According to r2SCAN, the Pd-Pt-Sn compound Pd3PtSn (Pnma) has a plasma energy of 3.30 eV, a Fermi velocity vF (rms) of 4.13 ×10⁵ m/s, a product of electrical resistivity ρ and carrier mean free path λ of 20.7 ×10⁻¹⁶ Ω m², a minimum unscreened plasma frequency of 2.89 eV, a largest principal value of ωp of 3.64 eV and a resistivity scaling figure of merit ρλ for the best axis of 18.3 ×10⁻¹⁶ Ω m². At the r2SCAN level, the Ta-W-Mn compound Ta2WMn (Pmma) shows a plasma energy of 5.54 eV, a Fermi velocity vF (rms) of 5.92 ×10⁵ m/s, a product of electrical resistivity ρ and carrier mean free path λ of 10.2 ×10⁻¹⁶ Ω m², a minimum unscreened plasma frequency of 4.88 eV, a largest principal value of ωp of 6.16 eV and a resistivity scaling figure of merit ρλ for the best axis of 8.48 ×10⁻¹⁶ Ω m². According to r2SCAN, the niobium rhodium telluride Nb2RhTe4 (C2/m) has a plasma energy of 2.39 eV, a Fermi velocity vF (rms) of 3.46 ×10⁵ m/s, a product of electrical resistivity ρ and carrier mean free path λ of 31.0 ×10⁻¹⁶ Ω m², a minimum unscreened plasma frequency of 2.31 eV, a largest principal value of ωp of 2.49 eV and a resistivity scaling figure of merit ρλ for the best axis of 26.5 ×10⁻¹⁶ Ω m². At the r2SCAN level, Co3FeSe4 (Cm) shows a plasma energy of 0.37 eV, a Fermi velocity vF (rms) of 1.23 ×10⁵ m/s, a product of electrical resistivity ρ and carrier mean free path λ of 489 ×10⁻¹⁶ Ω m², a minimum unscreened plasma frequency of 0.14 eV, a largest principal value of ωp of 0.45 eV and a resistivity scaling figure of merit ρλ for the best axis of 337 ×10⁻¹⁶ Ω m². At the r2SCAN level, the palladium silver phosphide Pd4AgP (C2/c) shows a plasma energy of 4.04 eV, a Fermi velocity vF (rms) of 5.40 ×10⁵ m/s, a product of electrical resistivity ρ and carrier mean free path λ of 17.1 ×10⁻¹⁶ Ω m², a minimum unscreened plasma frequency of 3.48 eV, a largest principal value of ωp of 4.56 eV and a resistivity scaling figure of merit ρλ for the best axis of 13.5 ×10⁻¹⁶ Ω m². According to r2SCAN, the lanthanum palladium gold germanide La2Pd4Au2Ge (I4/mmm) has a plasma energy of 4.36 eV, a Fermi velocity vF (rms) of 6.14 ×10⁵ m/s, a product of electrical resistivity ρ and carrier mean free path λ of 17.0 ×10⁻¹⁶ Ω m², a minimum unscreened plasma frequency of 3.75 eV, a largest principal value of ωp of 5.38 eV and a resistivity scaling figure of merit ρλ for the best axis of 12.6 ×10⁻¹⁶ Ω m². According to r2SCAN, the Ta-W compound Ta6W (R-3) has a plasma energy of 6.71 eV, a Fermi velocity vF (rms) of 5.46 ×10⁵ m/s, a product of electrical resistivity ρ and carrier mean free path λ of 6.47 ×10⁻¹⁶ Ω m², a minimum unscreened plasma frequency of 6.52 eV, a largest principal value of ωp of 6.81 eV and a resistivity scaling figure of merit ρλ for the best axis of 6.42 ×10⁻¹⁶ Ω m². According to r2SCAN, the Ag-Au-Al compound Ag2Au5Al2 (C2/m) has a plasma energy of 6.49 eV, a Fermi velocity vF (rms) of 10.2 ×10⁵ m/s, a product of electrical resistivity ρ and carrier mean free path λ of 12.7 ×10⁻¹⁶ Ω m², a minimum unscreened plasma frequency of 5.35 eV, a largest principal value of ωp of 7.41 eV and a resistivity scaling figure of merit ρλ for the best axis of 10.4 ×10⁻¹⁶ Ω m². According to r2SCAN, the Hf-Zr-Nb compound HfZr3Nb8 (R3m) has a plasma energy of 4.03 eV, a Fermi velocity vF (rms) of 2.66 ×10⁵ m/s, a product of electrical resistivity ρ and carrier mean free path λ of 8.91 ×10⁻¹⁶ Ω m², a minimum unscreened plasma frequency of 3.85 eV, a largest principal value of ωp of 4.12 eV and a resistivity scaling figure of merit ρλ for the best axis of 8.57 ×10⁻¹⁶ Ω m². According to r2SCAN, Rh6SrSiSb3 (P-6m2) has a plasma energy of 3.07 eV, a Fermi velocity vF (rms) of 4.24 ×10⁵ m/s, a product of electrical resistivity ρ and carrier mean free path λ of 23.8 ×10⁻¹⁶ Ω m², a minimum unscreened plasma frequency of 2.81 eV, a largest principal value of ωp of 3.18 eV and a resistivity scaling figure of merit ρλ for the best axis of 22.1 ×10⁻¹⁶ Ω m². According to r2SCAN, Ni2InSn2 (Pmmn) has a plasma energy of 4.79 eV, a Fermi velocity vF (rms) of 7.34 ×10⁵ m/s, a product of electrical resistivity ρ and carrier mean free path λ of 17.3 ×10⁻¹⁶ Ω m², a minimum unscreened plasma frequency of 3.45 eV, a largest principal value of ωp of 5.34 eV and a resistivity scaling figure of merit ρλ for the best axis of 14.1 ×10⁻¹⁶ Ω m². At the r2SCAN+rVV10 level, Ba6P2I3Cl (C2/m) shows a plasma energy of 2.83 eV, a Fermi velocity vF (rms) of 5.41 ×10⁵ m/s, a product of electrical resistivity ρ and carrier mean free path λ of 34.4 ×10⁻¹⁶ Ω m², a minimum unscreened plasma frequency of 2.52 eV, a largest principal value of ωp of 3.02 eV and a resistivity scaling figure of merit ρλ for the best axis of 31.3 ×10⁻¹⁶ Ω m².